DFT results

r2SCAN meta-GGA predicts that lithium copper oxide (LiCu2O3) [Immm, No. 71] has a crystal density of 5.77 g/cm^3 and a cohesive energy Ec of 4.06 eV atom⁻¹.

r2SCAN+U gives Mn5Ti7O16 [P-1] a crystal density of 4.42 g/cm^3 and an energy relative to competing phases of 8 meV atom⁻¹.

r2SCAN meta-GGA predicts that ordered Ba0.5Sr0.5Cl2O2 [Pmn21, No. 31] has a crystal density of 3.43 g/cm^3, an energy relative to competing phases of 37 meV atom⁻¹ and a cohesive energy Ec of 3.75 eV atom⁻¹.

GGA-PBE gives ErCuSn [P63mc] a crystal density of 9.08 g/cm^3, an energy relative to competing phases of -82 meV atom⁻¹ and a total density of states (TDOS) at EF of 0.14 per eV per atom.

r2SCAN+rVV10 gives potassium lutetium bromide (K3LuBr6) [C2/c, No. 15] a crystal density of 3.80 g/cm^3, an energy relative to competing phases of 24 meV atom⁻¹ and a cohesive energy Ec of 3.65 eV atom⁻¹.

r2SCAN meta-GGA gives ordered Hf1.5Ti0.5Ni [Fd-3m, No. 227] a crystal density of 11.43 g/cm^3, an energy relative to competing phases of 44 meV atom⁻¹, a cohesive energy Ec of 5.81 eV atom⁻¹ and a total density of states (TDOS) at EF of 0.80 per eV per atom.

r2SCAN meta-GGA gives ReAsTe [Pmn21, No. 31] (nonmagnetic calculation) a crystal density of 10.72 g/cm^3 and a cohesive energy Ec of 4.25 eV atom⁻¹.

Experimentally, SrGeO3 (triclinic, P-1) has a density of 4.47 g/cm³ (direct density measurement). GGA-PBE gives strontium metagermanate (SrGeO3) [P212121, No. 19] a crystal density of 4.43 g/cm^3, an energy relative to competing phases of 37 meV atom⁻¹ and a cohesive energy Ec of 5.21 eV atom⁻¹.

r2SCAN+rVV10 predicts that actinium bismuth arsenide (Ac2BiAs) [Fd-3m, No. 227] has a crystal density of 8.39 g/cm^3, an energy relative to competing phases of 24 meV atom⁻¹, a cohesive energy Ec of 4.83 eV atom⁻¹ and a total density of states (TDOS) at EF of 0.03 per eV per atom.

r2SCAN meta-GGA gives intermetallic CoZnAl2 [P4/mmm, No. 123] a crystal density of 5.70 g/cm^3, an energy relative to competing phases of 94 meV atom⁻¹, a cohesive energy Ec of 3.58 eV atom⁻¹ and a total density of states (TDOS) at EF of 0.23 per eV per atom.

GGA-PBE gives Be2PN3 [Cc, No. 9] a crystal density of 3.18 g/cm^3, an energy relative to competing phases of 2 meV atom⁻¹ and a cohesive energy Ec of 5.44 eV atom⁻¹.

r2SCAN meta-GGA predicts that intermetallic Ca2AuBi [Fm-3m, No. 225] has a crystal density of 7.42 g/cm^3, a cohesive energy Ec of 3.40 eV atom⁻¹ and a total density of states (TDOS) at EF of 0.00 per eV per atom.